Gd+Ta co-substituted ZrO2 with the tetragonal P42/nmc structure (cation-site fractions: 6.25% Gd, 6.25% Ta), fully relaxed Zr28Gd2Ta2O64 supercell, one special quasi-random structure / r2SCAN+rVV10 / effective coordination number of oxygen 3.2 / average length of bonds to O 2.146 angstrom
Σ3 (112)[1-10] symmetric tilt grain boundary in rock-salt MgO / r2SCAN / r_max of interstitial sites (site centre to nearest nucleus) 2.08 angstrom
bare W(110), MoCl5 adsorbed on a full inhibitor layer of ethanol (bound by EtOH → C2H5O* + ½ H2; 6.7 per nm²), less one molecule per cell,, 1.48 nm² cell / transition-state theory on optB88-vdW//r2SCAN+rVV10 (remark: not checked against measurements; each molecule is taken to wait as the bound ion; it binds more strongly between the inhibitors; the adsorbed precursor is ionized, so this holds only at about one per cell; the reference layer relaxed to a lower form; with estimated vibrations) / activation energy of non-dissociative desorption at 400 °C (Arrhenius) 1.85 eV / log10 of the rate coefficient for molecular desorption in s⁻¹ at 250 °C -1.0 / log10 of the rate coefficient for molecular desorption in s⁻¹ at 400 °C 3.0 / log10 of the rate coefficient for molecular desorption in s⁻¹ at 550 °C 5.5
gaseous TeS, name: tellurium monosulfide / ωB97M-V//ωB97X-D3(BJ) / electron affinity (adiabatic) 2.06 eV
ZnInGaO4 (space group R3m), Y on In's site / r2SCAN / Bader charge on Y for defect charge state q = 0 2.25 e
gas-phase reaction WF6 + cyclo[OSiH2OSiH2OSiH2] → W(OSiH2OSiH2OSiH2F)F5, second reactant: a molecular model of a siloxane ring of three Si; surface modeled: silica / PBE0-D3(BJ)//ωB97X-D3(BJ) (remark: not checked against measurements) / reaction enthalpy ΔHr (298 K) -69.0 kJ mol⁻¹
gas-phase dissociative ionization e⁻ + GeMe2(OMe)2 → GeMe(OMe)2 + CH3⁺ + 2 e⁻ / B2GP-PLYP-D3(BJ)//ωB97X-D3(BJ) (remark: not checked against measurements) / Eth (thermochemical, 0 K) 13.18 eV
amorphous SiO2 with 4.1 OH per nm², band of the antisymmetric N-C stretch of CH3 bonded to N (mixed with the rock of CH3 bonded to N; one mode per cell) at the reacting site after the step O-H* + O-Hf(C5H5)(NMe2)2* → (O)2Hf(C5H5)(NMe2)* + HNMe2 (earlier: HfCp(NMe2)3 binds at O-H and loses NMe2 as HNMe2), 1.5 nm² cell / rev-vdW-DF2 (remark: one small patch, and a learned potential made the glass; the product may have lower forms) / mean internuclear distance r of the bonds taking part in the stretch 1.470 angstrom
orthorhombic Ta3N5, P at the N position, site 8f (4 × Ta, mean bond length 2.12 Å) / DD-RSH-CAM (remark: an unsure finite-size correction) / (4+/6+) thermodynamic transition level above the valence band edge 1.45 eV / (4+/6+) thermodynamic transition level below the conduction band edge 0.85 eV
the gas-phase reaction LaPh3 → LaPh2 + Ph / a collision-limit estimate on CCSD(T)//PBE0-D3(BJ) (remark: not checked against measurements) / maximum possible log10 k∞ at 200 °C, k∞ in s⁻¹ -17.1 / maximum possible log10 k∞ at 300 °C, k∞ in s⁻¹ -10.8 / maximum possible log10 k∞ at 400 °C, k∞ in s⁻¹ -6.4
homogeneous gas-phase protolytic reaction between MoOF4 and HI producing MoOF3I and HF / transition-state theory with Eckart tunneling on ωB97M-V//ωB97X-D3(BJ) (remark: this method missed its lab check on rates; part of the path wasn't followed, so the barrier may be higher) / log10 of the ratio of reaction rate to collision rate at 100 °C in the high-pressure limit -12.2 / log10 of the ratio of reaction rate to collision rate at 200 °C in the high-pressure limit -10.4 / log10 of the ratio of reaction rate to collision rate at 300 °C in the high-pressure limit -9.2 / log10 of the ratio of reaction rate to collision rate at 400 °C in the high-pressure limit -8.4
zinc-blende Ge0.5Si0.5 (space group F-43m), Zr at the Ge position / r2SCAN / Bader charge on Zr for defect charge state q = 0 1.38 e
LaF3(0001) slab, reaction La(acac)* + F* + Hacac(g) → La(acac)2* + HF(g) at a top La atom (originally bonded to 9 F), lateral cell area of 1.33 nm² / rev-vdW-DF2//r2SCAN+rVV10 (remark: not checked against measurements; a state may be metastable) / reaction energy of ligand uptake 0.20 eV
clean Mo(110) single-crystal surface, ordered monolayer of the thiol C11H24OS (R-SH → RS* + ½ H2, R = 11-hydroxyundecyl) / r2SCAN+rVV10 on rev-vdW-DF2 geometries (remark: this kind of calculation missed its lab check) / packing density with the lowest energy per molecule among 3.58, 4.09 and 4.77 3.58 molecules/nm²
4H-SiC (space group P63mc), Os on Si's site, on the hexagonal site of Si, net spin 0 μB at charge 0 and 1 μB at charge -1 / HISS + one-dimensional multiphonon theory with HSE06 coupling (remark: such values missed their lab check badly, and real capture can be far faster) / electron trapping cross-section at 300 K, direct multiphonon mechanism, trap charge 0 before capture 4.9e-15 cm²
IrF adsorbed on the Ir(211) surface precovered with 5.5 × 10^14 F atoms/cm², simulation cell of 1.09 nm² in the surface plane / optB88-vdW//rev-vdW-DF2 (remark: the same calculation in rev-vdW-DF2 missed its lab check on clean surfaces) / reaction energy of formation from solid iridium, gaseous HF and gaseous H2 0.45 eV / E_ads − E_ads(clean surface), positive if weaker 0.76 eV